Simulation summary

- intermetallic MgSc₃Ru₂ (P4/mmm): DFT (r2SCAN) resistivity at 300 K 12.2 μΩ cm
- Pd2InAl (P63/mmc): DFT (r2SCAN) resistivity at 300 K 7.3 μΩ cm
- hafnium molybdenum gallium carbide (HfMo₃Ga₂C₂) (P3m1): DFT (r2SCAN) resistivity at 300 K 50.5 μΩ cm
- intermetallic HfTaNb (Imma): DFT (PBEsol) (remark: doubtful) resistivity at 300 K 88.7 μΩ cm
- intermetallic W₂RuAg (Cmmm): DFT (r2SCAN) resistivity at 300 K 18.8 μΩ cm
- Hf₃C₂N (P3̄m1): DFT (PBEsol) resistivity at 300 K 9.8 μΩ cm
- Ca2Pd2Mg (Immm): DFT (PBEsol) resistivity at 300 K 6.9 μΩ cm
- Ni2CuSn (I4/mmm): DFT (r2SCAN) resistivity at 300 K 7.8 μΩ cm
- intermetallic ScZrRh₂ (Fm3̄m): DFT (PBEsol) (remark: doubtful) resistivity at 300 K 20.9 μΩ cm
- intermetallic Y₂ScAg (P4mm), cell parameters taken from Y₂ScZn: DFT (r2SCAN) resistivity at 300 K 91.0 μΩ cm
- TaTiN (P31m): DFT (PBEsol) resistivity at 300 K 56.9 μΩ cm
- W₄GaGeC₂ (P6̄m2): DFT (PBEsol) resistivity at 300 K 30.8 μΩ cm
- intermetallic ZrGaAl₂ (I4/mmm): DFT (PBEsol) resistivity at 300 K 11.7 μΩ cm
- intermetallic WRuNi₂ (I4̄m2): DFT (r2SCAN) resistivity at 300 K 19.4 μΩ cm
- intermetallic YScZnIn (F4̄3m): DFT (r2SCAN) (remark: doubtful) resistivity at 300 K 34.6 μΩ cm
- intermetallic RuCu₂ (Immm): DFT (r2SCAN) resistivity at 300 K 12.8 μΩ cm
- nickel copper telluride (NiCuTe) (F4̄3m): DFT (r2SCAN) resistivity at 300 K 17.3 μΩ cm
- ZrAgInAl (Pmmm), on the lattice of ZrZnInAl: DFT (PBEsol) resistivity at 300 K 12.6 μΩ cm
- RhNi4Al5 (P4/mmm): DFT (PBEsol) resistivity at 300 K 8.3 μΩ cm
- intermetallic Mg₆ZnAl (Pm3̄): DFT (r2SCAN) resistivity at 300 K 12.2 μΩ cm
- HfZr3CN2 (Imm2): DFT (PBEsol) resistivity at 300 K 39.5 μΩ cm
- Ta₄CN₃ (Cmm2): DFT (PBEsol) resistivity at 300 K 20.4 μΩ cm
- BaAuSn (Imm2): DFT (r2SCAN) resistivity at 300 K 58.6 μΩ cm
- ordered Ta₀.₅Nb₀.₅Co₃ (Fm3̄m), biaxial ε∥ = +1%, (110) plane: DFT (r2SCAN) resistivity at 300 K 10.6 μΩ cm